First-principles data

## HfP$_{2}$S$_{6}$ (Fdd2, no. 43), substitutional tin impurity at the phosphorus site (SnP), 1 out of 8
GGA-PBEsol results
substitutional energy: 1.6 eV

## CdInSbSe(11$\bar{2}$0) (R3m, no. 160), 6.7 Å thick film
r²SCAN results
ionisation energy: 5.3 eV

## CoSe$_{2}$ (cobalt diselenide) (Fd$\bar{3}$m, no. 227), (001) surface, 4.8 Å thick film
GGA-PBEsol results
workfunction: 4.9 eV

## CoNiSi$_{2}$(100) (P2$_{1}$, no. 4), 4.4 Å thick film
PET-OMat-S (machine-learned potential) results
specific surface energy: 1.3 J/m^2

## SrYAuSe$_{3}$(010) (P2$_{1}$/m, no. 11), 6.1 Å thick film
r²SCAN results
ionisation energy: 4.6 eV

## YScAu2Ga2 (P-3m1), (11-20) surface, 8.8 Å film
r2SCAN+SOC results
workfunction: 4.4 eV

## Ti$_{2}$Al (I4/mmm, no. 139), substitutional lead impurity at the aluminum site (PbAl), 1 out of 9
r2SCAN+SOC results
substitutional energy: 0.9 eV

## Y$_{2}$SnC(10$\bar{1}$0) (P6$_{3}$/mmc, no. 194), 6.2 Å thick film
GGA-PBEsol results
workfunction: 3.5 eV